Simulation summary

We ran rev-vdW-DF2 on CC(O)CHCO adsorbed on the Rh (100) facet and found that its q_Bader(ads) is -1.01 e, its adsorption-induced work function shift Δφ for a surface area of 1.16 nm² per adsorbate is 0.35 eV and its upper end of the adsorbate's harmonic vibrational spectrum is 3078 cm^-1.